DFT results

We ran HSE06 ΔSCF on r²SCAN+rVV10 geometries on a Hf atom (in ClHf; bonded to Cl, and to 4 O of the surface) of the adsorbed product of the step O-H* + (O)2HfCl2* → (O)3HfCl* + HCl (earlier: HfCl4 binds at O-H and loses Cl as HCl, then the grafted group loses Cl as HCl to another O-H) on hydroxyl-covered monoclinic HfO2(001) with a bridging OH density of 7.6 × 10¹⁴ cm⁻² (coverage = 0.95/nm2) (remark: its lab check passed, but had no case like this; the product may have lower forms; less sure for a transition metal in a compound) and found that its XPS chemical shift of Hf 4f7/2 from the substrate component is -0.35 eV. We ran r²SCAN ΔSCF on r²SCAN+rVV10 geometries on a Hf atom (in C4H12HfN2; bonded to 2 N, and to 4 O of the surface) of the adsorbed product of the step O-H* + O-Hf(NMe2)3* → (O)2Hf(NMe2)2* + HNMe2 (earlier: Hf(NMe2)4 binds at O-H and loses NMe2 as HNMe2) on hydroxyl-covered monoclinic ZrO2(-111) with a bridging OH density of 4.5 × 10¹⁴ cm⁻² (coverage = 0.75/nm2) (remark: not checked against measurements; the product may have lower forms; less sure for a transition metal in a compound) and found that its Hf 4f7/2 chemical shift ΔE_B relative to Hf with 4 N nearest neighbours in Hf(NMe2)4 vapour is -0.26 eV, its initial-state part of the Hf 4f7/2 binding-energy shift relative to Hf bonded to 4 N in gaseous Hf(NMe2)4 is 0.65 eV and its final-state effect on the Hf 4f7/2 core-level binding-energy shift relative to Hf bonded to 4 N in gas-phase tetrakis(dimethylamido)hafnium (TDMAH) is -0.91 eV.